| formula | system | functional | remark | mean Bader charge per added chlorine atom bonded to 1 Ti [e] | mean Cl-Ti bond length for added Cl bonded to 1 Ti [Å] |
|---|---|---|---|---|---|
| TiN(111), with a full layer of O in the places of the next N, after adsorbing 6.5 Cl per nm² | 0.93 nm² cell | r2SCAN+rVV10 | a rebuilt layer, which a real surface needn't reach | -0.51 | 2.196 |